Ca_{Mg} in Ga3Mg3Pd2Rh (P-62m) (1 in 9) was studied in TM (remark: doubtful: it includes the strain energy of another functional's geometry), where its substitution energy equals 0.47 eV.

As_{S} (site 2 of 3) in NbS3Se5W3 (Pm) (1 in 6) was studied in r2SCAN+SOC (remark: doubtful: it includes the strain energy of another functional's geometry), where its substitution energy equals 1.92 eV.

Tl substituting for In in Ti5In2Bi (I4/mmm) (1 in 8) was studied in PET-OMAD-S (machine-learned potential), where its substitution energy equals 0.51 eV.

Au_{Rh} in Rh3Ti (Pm-3m) (1 in 24) was studied in vdW-DF-cx (remark: doubtful: it includes the strain energy of another functional's geometry), where its substitution energy equals 0.23 eV.

Within r2SCAN, Ru_{Nb} in tetragonal KNbO3 (1 in 8) is found to have a substitution energy of 7.01 eV.

Au_{Hg} in HgO4Zn3 (Pmn21) (1 in 4) was studied in r2SCAN, where its substitution energy equals 1.97 eV.

Within HSE06, Sn_{Si} (next to 2 Fe and 7 Zr) in Fe2Si3Zr3 (Cmcm) (1 in 18) is found to have a substitution energy of 1.21 eV.

Within AM05, Pd_{Au} in AuLiP2 (Cc) (1 in 10) (remark: doubtful: it includes the strain energy of another functional's geometry) is found to have a substitution energy of 0.11 eV.

Within r2SCAN, Sn_{P} in Ag2Li2P2Sr (R-3m) (1 in 8) is found to have a substitution energy of 1.51 eV.

Ru_{In} in InTe (Fm-3m) (1 in 16) was studied in MS1 (remark: doubtful: it includes the strain energy of another functional's geometry), where its substitution energy equals 0.49 eV.

Within SevenNet-l3i5 (machine-learned potential), N_{O} (4-fold site) in Li2O4Rb2Th (C2/m) (1 in 16) is found to have a substitution energy of 5.09 eV.

Ba_{Sr} (20-fold site) in In2Pd7Sr3 (R-3m) (1 in 12) was studied in rMS-RPBEl (remark: doubtful: it includes the strain energy of another functional's geometry), where its substitution energy equals 0.18 eV.

Si_{Sb} in Sb2Se5Sn2 (P-3m1) (1 in 8) was studied in LDA (remark: doubtful: it includes the strain energy of another functional's geometry), where its substitution energy equals 0.53 eV.

Within vdW-DF2, Al_{In} in Hf2InNb2 (I4/mmm) (1 in 5) (remark: doubtful: it includes the strain energy of another functional's geometry) is found to have a substitution energy of -0.55 eV.

Sn_{Zr} (8-fold site) in Ge3Zr5 (P63/mcm) (1 in 20) was studied in PBEsol, where its substitution energy equals 2.11 eV.

Within PBEsol, Sn_{Ge} in C5Ge2Si7 (Imm2) (1 in 4) is found to have a substitution energy of 1.05 eV.

Within PBEsol, Cl_{Se} (site 2 of 3) in Ba6SSe5 (C2/m) (1 in 20) is found to have a substitution energy of -0.32 eV.

Within PBEsol, Zn substituting for In (site 1 of 2) in In2AlAs3 (P63mc) (1 in 16) is found to have a substitution energy of 0.39 eV.

Within rMS-RPBEl, Ge_{C} (next to 3 Ta and 3 V) in C5Ta3V2 (C2/m) (1 in 15) (remark: doubtful: it includes the strain energy of another functional's geometry) is found to have a substitution energy of 2.63 eV.

Within r2SCAN, Mo_{Ti} (site 1 of 6) in CNTi2 (P3m1) (1 in 24) (remark: doubtful) is found to have a substitution energy of 2.65 eV.

Within optPBE-vdW, Sn substituting for Mg (next to 2 Ca and 10 Mg) in CaMg14Hf (P-6m2) (1 in 28) (remark: doubtful: it includes the strain energy of another functional's geometry) is found to have a substitution energy of -0.83 eV.

Cd_{As} (site 1 of 4) in anorpiment (As2S3) (1 in 16) was studied in r2SCAN+D3(BJ) (remark: doubtful: it includes the strain energy of another functional's geometry), where its substitution energy equals 0.81 eV.

Within PBEsol, Al substituting for Zn in SrLa3Zn2 (P4/mmm) (1 in 8) is found to have a substitution energy of -0.16 eV.

Within SG4, Zr_{Ti} in C2Ge2Nb3Ti (P3m1) (1 in 4) (remark: doubtful: it includes the strain energy of another functional's geometry) is found to have a substitution energy of 0.08 eV.

Within PBEsol, Ga substituting for Sn (site 1 of 2) in Pb2Sn4S3Se3 (P2/m) (1 in 8) is found to have a substitution energy of 0.45 eV.

Within PBEsol, In substituting for Pd in Hf4PdGa (P4/mcc) (1 in 4) is found to have a substitution energy of 1.43 eV.

Within PET-OMat-S (machine-learned potential), Sb substituting for Hg in In4HgSeTe2 (P2/m) (1 in 4) is found to have a substitution energy of 0.06 eV.

Within HSE06, I_{Te} in Sc2SeTe (R3m) (1 in 7) is found to have a substitution energy of 1.42 eV.

Within r2SCAN, Al_{Ge} in AsCdGeP (C2) (1 in 10) (remark: doubtful) is found to have a substitution energy of -0.54 eV.

Within BEEF-vdW, Ni_{Zn} (6-fold site) in Au6SnZn8 (R-3) (1 in 16) (remark: doubtful: it includes the strain energy of another functional's geometry) is found to have a substitution energy of 0.78 eV.

Within PBEsol, B substituting for C in V3GaC (Cmcm) (1 in 6) is found to have a substitution energy of 0.93 eV.

Within HSE06, Ga_{Bi} in BiO4Ta (Pnc2) (1 in 4) is found to have a substitution energy of -0.98 eV.